First-principles data

crystal	symmetry	case	method	remark	result
In$_2$Te (indium telluride)	Cmcm	(010) face, t$_{film}$ = 12.9 Å	MS0	-	work function 4.43 eV
Sc7CBr12	R3	I substituting for Br (site 3 of 4), 1 in 24	PET-MAD-S 1.6 (machine-learned potential)	-	substitution energy 0.82 eV
Y3Zn9Al2	C2/m	Pb substituting for Al, 1 in 4	LDA	-	density of states within about 0.4 eV of the Fermi level 0.458 states/eV per atom
Ba8Rh3Ag	R-3m	neutral Ag-on-Rh antisite, 24-atom cell, from the pure elements	SevenNet-l3i5 (machine-learned potential)	doubtful: it relaxed to a cell whose proportions differ from the given one's by over 8%	formation energy 0.27 eV